Computed values

Formula; Space group; Theory; Result
LiSbTe3Zr3; P2_1/m; r²SCAN+rVV10; net magnetic moment 0.00 μB per atom
NaRaAu intermetallic; Cmcm; DFT-r2SCAN; "density 6.51 g/cm³; energy above competing phases 26 meV/atom; cohesive energy 2.44 eV/atom; states at Fermi level 0.64 per eV per atom"
calcium mercury fluoride (CaHg2F4); I4/mmm; DFT-r2SCAN; electronic permittivity by r2SCAN 3.36
lutetium cobalt carbide (LuCoC2); Amm2; PBEsol, at 300 K with vibrations; volume at 300 K with vibrations by PBEsol 11.16 Å³ per atom